{"compound": "(10-10)-oriented 180° domain wall in Al0.917Mg0.056Ta0.028N with the wurtzite structure", "system": "zigzag inversion domain boundary (IDB*), single random configuration of 216 sites", "method": "r2SCAN on r2SCAN+rVV10 geometries", "remark": "not checked against measurements", "domain wall energy [mJ/m²]": 227, "average activation energy per unit wall area for moving a flat domain wall by one step [mJ/m²]": 528}